Calculated properties

LuNi2O4 (lutetium nickel oxide) (space group Fd-3m, cubic) | r²SCAN | site-projected magnetic moment of Ni: 1.33 Bohr magnetons | site-projected magnetic moment of O: 0.05 Bohr magnetons
Ba2NiO4 (barium nickel oxide) (space group I4/mmm, tetragonal) | r²SCAN | site-projected magnetic moment of Ni: 0.70 Bohr magnetons